Calculated properties

- Zr-doped 2H-MoTe2 (P63/mmc) with 4.17% of Mo sites substituted (5.4×10²⁰ cm⁻³), bulk layered crystal, periodic array of neutral dopants, at the undoped r2SCAN+rVV10 lattice, site symmetry mm2: r2SCAN+rVV10 (remark: not checked against measurements; another form is close in energy, and other methods may prefer it) avg. NN bond length at the Zr atom 2.841 angstrom, length of the shortest bond to zirconium 2.834 angstrom, largest distance from Zr to a nearest neighbor 2.855 angstrom, Zr displacement from the substitutional site 0.03 angstrom, net magnetic moment per dopant 1.97 μB, mean bond distance between the atom to be replaced and its first neighbours in the perfect host crystal 2.722 angstrom